When a surface N atom (bonded to 2 H, and to O of the adsorbate; donating an H bond to N; 0.5 Å above the adsorbate-free surface's top heavy atom) beside reacted atomic O (turned into H2NO (with NH2 from the slab, on Si)) on β-Si3N4 (10-10) with surface densities of 4.5 nm⁻² for NH2 and 4.5 nm⁻² for NH (θ = 0.76 nm⁻²) is calculated with r2SCAN+rVV10 (remark: other products may be lower), the d_N-H is 1.02 Å, the r(N_surf–O_ads) is 1.46 Å and the H-to-acceptor separation in the H bond donated to nitrogen is 2.24 Å. We ran r2SCAN+rVV10 on an N atom (in C12H34N4Zr; bonded to H, 2 C and Zr) of reacted Zr(NEtMe)4 (turned into C12H34N4Zr (with H2 from the slab, on O)) on amorphous SiO2 with 4.1 OH per nm² (coverage 0.69 per nm²) (remark: one small patch, and a learned potential made the glass; the surface is metastable, as it has a lower form; other products may be lower) and found that its d_N-H is 1.02 Å, its smallest bond length d(N–C) is 1.47 Å, its largest bonded N–C distance is 1.49 Å, its d_N-Zr is 2.43 Å and its z coordinate relative to the highest non-hydrogen atom of the slab without adsorbate is 1.8 Å.